We ran r2SCAN on Fe3GaB2 (space group P6/mmm) and found that its net magnetization is 0.00 Bohr magnetons per atom.

We ran rev-vdW-DF2 on Pt2Br3F5 (space group P21) and found that its net magnetization is 0.00 Bohr magnetons per atom.

We ran HSE06+D3 on Cd5(SH)S4Br (space group Pmn21) and found that its net magnetization is 0.00 Bohr magnetons per atom.

We ran HSE06 on TbCuSeS (space group P21/c) (remark: 4f moments left out) and found that its net magnetization is 0.00 Bohr magnetons per atom.

We ran r²SCAN+rVV10 on Ba2AgAsS (space group P63/mmc) and found that its net magnetization is 0.00 Bohr magnetons per atom.

When Mg3B2N4 (space group C222) is calculated with HSE06, the net magnetization is 0.00 Bohr magnetons per atom.

When BiCu16Zn7AlGe7S32 (space group P-42m) is calculated with B3LYP, the net magnetization is 0.00 Bohr magnetons per atom.

When Y5SiTe4 (space group C2/m) is calculated with r²SCAN+rVV10, the net magnetization is 0.00 Bohr magnetons per atom.

When Y2Ni3Si6 (space group P-3m1) is calculated with r2SCAN, the net magnetization is 0.00 Bohr magnetons per atom.

We ran r2SCAN on NdNiGe (space group Pnma) (remark: 4f moments left out) and found that its net magnetization is 0.00 Bohr magnetons per atom.

When MoSi2-type Au2Al (space group I4/mmm) is calculated with r2SCAN, the net magnetization is 0.00 Bohr magnetons per atom.

When K4PtO5 (space group C2) is calculated with r2SCAN, the net magnetization is 0.00 Bohr magnetons per atom.

We ran HSE06 on Gd4Si3O12 (space group R3) (remark: the magnetic order is undecided) and found that its net magnetization is 0.37 Bohr magnetons per atom.

We ran r²SCAN+U on Ni13OsO14 (space group R-3) and found that its net magnetization is 0.07 Bohr magnetons per atom.

We ran r2SCAN on NbBe3 (space group P63/mmc) and found that its net magnetization is 0.00 Bohr magnetons per atom.

We ran LDA on LuWN3 (space group C2/c) and found that its net magnetization is 0.00 Bohr magnetons per atom.

We ran r2SCAN on ScHfCN (space group P4/mmm) and found that its net magnetization is 0.00 Bohr magnetons per atom.

We ran r2SCAN on SrCuC (space group P-3m1) and found that its net magnetization is 0.00 Bohr magnetons per atom.

We ran r²SCANh on high-pressure delta-V2O5 and found that its net magnetization is 0.00 Bohr magnetons per atom.

We ran r2SCAN on ZrAs2O7 (space group P21/c) and found that its net magnetization is 0.00 Bohr magnetons per atom.

When Bi14O20(SO4) (space group Cm) is calculated with HSE06, the net magnetization is 0.00 Bohr magnetons per atom.

When Mg11Hg4PdTe16 (space group I-42m) is calculated with HSEsol, the net magnetization is 0.00 Bohr magnetons per atom.

When ordered ZnSe0.75S0.25 (space group P-43m) is calculated with HSE06, the net magnetization is 0.00 Bohr magnetons per atom.

When SmRu2Si2 (space group Pnma) is calculated with r2SCAN (remark: 4f moments left out), the net magnetization is 0.00 Bohr magnetons per atom.